Calculated properties

| formula | space group | case | method | result |
|---|---|---|---|---|
| Hf2Mn3Al | P63/mmc | double counting: fixed, bands: pbesol, kelvin: 600 | PBEsol+DMFT at 600 K with a fixed double counting, paramagnetic | band gap of the paramagnetic state from DMFT 0.0 eV; correlation-induced mass enhancement calculated with DMFT 2.74; Sommerfeld parameter γ per f.u. in dynamical mean-field theory (DMFT) 35.6 mJ/(mol K²); largest dynamically screened local magnetic moment along a single axis in the paramagnetic phase (DMFT) 1.41 μB; largest instantaneous local magnetic moment along one axis from DMFT 2.51 μB |
| RuAgCa₃O₆ | R-3c, #167 | - | r²SCAN | largest atom-resolved magnetic moment 1.53 μB; net magnetization 0.00 T; energy advantage of parallel spin alignment over the best alternative arrangement -24 meV per magnetic atom |
| Zn₂Ru₄Mn₂Mo₂TiSb | I4/mmm, #139 | - | r²SCAN | largest atom-resolved magnetic moment 2.94 μB; net magnetization 0.00 T; magnitude of the spin polarisation P at the Fermi energy 0.00 %; energy advantage of parallel spin alignment over the best alternative arrangement -6.3 meV per magnetic atom |
| TiAlSc₁₆Fe₃Cu₁₅O₃₈N | P3, #143 | - | r2SCAN+U, by a search for non-collinear orders | net magnetic moment (non-collinear calculation) 0.00 μB per formula unit |
| AlCdCuS₃ | Cm, #8 | - | r²SCAN | K_0 76 GPa |
| Mn4Co8Ge3P | Pm-3m | - | r²SCAN | average volume per atom 11.6 Å³/atom |
| WBeN₂ | P6₃mc, #186 | - | r²SCAN | calculated density 10.35 g/cm³; atomisation energy per atom 6.25 eV per atom |
| TaScLuLiO₆ | Pm, #6 | - | r²SCAN | K_0 149 GPa |